Simulation summary

formula; space group; system; functional; remark; result
reaction Hf(NCO)₃⁺(g) → Hf(NCO)₂(g) + NCO⁺(g); -; -; ωB97M-V//ωB97X-D3(BJ); not checked against measurements; reaction energy for dissociation at 0 K 9.69 eV
rhombohedral Sb2Te3; R-3m; P on Sb's site; r²SCAN+rVV10 with HSE06 band edges; this method missed its lab check; sole stable charge state 0.00 e
c-indium oxide; -; chlorine interstitial defect, ground-state configuration along the migration path; r2SCAN meta-GGA; "a rival form or path lies close; not checked against measurements"; "lowest principal value of the force dipole tensor at defect charge q = +1, Fermi level at the top of the valence band (positive when it dilates the crystal) 15.2 eV; middle eigenvalue of the elastic dipole tensor, charge state +1, E_F at the valence band maximum (positive for lattice expansion) 20.9 eV; P_1 in the +1 charge state for E_F = E_v (elastic dipole principal values ordered P_1 ≥ P_2 ≥ P_3, positive for dilatation of the crystal) 29.1 eV"
amorphous SiO₂ surface with an OH density of 4.1 nm⁻²; -; "reaction O-H* + Hf(NMe2)4 → O-Hf(NMe2)3* + HNMe2 (Hf(NMe2)4 = tetrakis(dimethylamido)hafnium) at a full inhibitor layer of pivalic acid (bound by tBuCOOH + OH* → C5H9O2* + H2O; 2.8 per nm²), 1.45 nm² slab cell, gas phase at 10 Pa"; transition-state theory on ωB97M-V//r²SCAN+rVV10; "not checked against measurements; an unconfirmed saddle; one patch of a glass that a learned potential made; the slab has a lower form; with estimated vibrations"; "log10 of the site-normalised net rate (s⁻¹) at 150 °C, parallel reactions not considered -2.3; log10 of the site-normalised net rate (s⁻¹) at 250 °C, parallel reactions not considered -3.3; log10 of the site-normalised net rate (s⁻¹) at 350 °C, parallel reactions not considered -3.9"
PSG with a 1:8 P:Si atomic ratio (modeled as Si₃₂P₄O₇₄); -; reaction Si-O + HF → Si-F + H-O of one molecule with one Si-O bond, in the transition-state structure for one 1.62 Å bond of the attacked SiO4 unit, selected for a low-energy TS, the leaving O bridging 2 Si at an angle of 132°; r²SCAN+rVV10; the glass is a bond-switching model; "imaginary normal-mode frequency with the remainder of the glass matrix immobilized 645 cm-1; Si(attacked)–O(leaving) distance 1.78 Å; interatomic distance from the attacked Si center to the F of the reacting molecule 1.92 Å; F(molecule)–H(transferred) distance 1.16 Å; distance d(O–H) between the leaving and transferred atoms 1.22 Å"
β-Si₃N₄(0001) with surface group densities of 6.0 nm⁻² (OH) and 6.0 nm⁻² (NH); -; "reaction O-H* + Hf(NMe2)4 → O-Hf(NMe2)3* + HNMe2 (Hf(NMe2)4 = tetrakis(dimethylamido)hafnium) at a full inhibitor layer of (dimethylamino)trimethylsilane (bound by SiMe3(NMe2) + H* → SiC3H9* + C2H7N; 2.0 per nm²), less one molecule per cell,, 1.50 nm² supercell"; ωB97M-V//r²SCAN+rVV10; "not checked against measurements; from a constrained structure, not a true saddle; the slab has a lower form"; "apparent activation energy relative to the separated reactants -1.22 eV; reaction barrier from the adsorbed state 0.19 eV; shift of the transition-state energy by the inhibitor, inhibited less uninhibited surface, each at its best site -0.36 eV"
H adatom on the Mo(321) surface with an initial C areal density of 9.0 nm⁻²; -; surface cell area 1.11 nm²; RPBE//rev-vdW-DF2; "the same calculation in rev-vdW-DF2 missed its lab check on clean surfaces; the surface itself rearranges; the search may have missed a lower arrangement of the layer; may include a further rebuilding of the surface"; "formation energy with H₂(g) as the reference state -0.43 eV; weakening of adsorption relative to the clean surface (positive if weaker) 0.26 eV"
*NH₃ → *NH₂ + *H on NbSi₂(101̄2) (Si-terminated); -; -; r²SCAN+rVV10//rev-vdW-DF2; not checked against measurements; reaction energy at infinite separation of the adsorbed species -0.95 eV
parallel bilayer of ZrSe2 on GaSe midway between AbbA BcA and AbbA CaB stacking; -; stacking written from the bottom layer up, anion sites capitalized, lattice mismatch fully accommodated by strain; r²SCAN+rVV10; not checked against measurements; "ΔE_stack (reference: AbbA BcA) 20.40 meV per unit cell; vertical distance between the nearest atomic planes of adjacent layers 3.317 Å; electrostatic potential step Δφ across the slab (vacuum above minus below) -64.9 mV"
Ce-doped o-ZrO₂ (Pca2₁) at 6.25% of the cation sites, with the dopants layered in successive adjacent cation planes perpendicular to b; -; variable-cell relaxation to zero stress, Zr₃₀Ce₂O₆₄ supercell; DFT-LDA; -; "mean static relative permittivity at constant strain 26.1; static dielectric constant along the long a axis at fixed strain 22.2; static relative permittivity ε_r along the b axis at constant strain 27.8; polar-axis (c) static dielectric constant, strain-clamped 28.1"
zinc-blende Si₀.₅Ge₀.₅; -; migration of the tantalum interstitial, an ordered alloy, path: the lowest for long-range travel, charge 0; DFT (PBEsol); "a change of spin could lower the barrier; not checked against measurements"; "minimum eigenvalue of ΔP_ij = P_ij(saddle) − ⟨P_ij(ground state)⟩, averaged over orientations, P being the elastic dipole tensor (positive for expansion) 7.3 eV; second-largest eigenvalue of the migration dipole tensor P_sad − ⟨P_gs⟩, ground state averaged over its orientations, positive sign for dilation 7.3 eV; largest eigenvalue of ΔP_ij = P_ij(saddle) − ⟨P_ij(ground state)⟩ averaged over orientations (positive for lattice expansion) 11.8 eV"
AuCu3-type LaPd₃; -; at the r2SCAN equilibrium geometry; r²SCAN+SOC + Boltzmann transport with a constant mean free path; the same calculation in r2SCAN missed its lab check; "effective carrier density derived from the magnitude of the averaged Hall coefficient at 295 K 5.28 ×10²² cm⁻³; Hall mobility μ_H at 295 K per nanometer of mean free path 0.624 cm²/(V s)"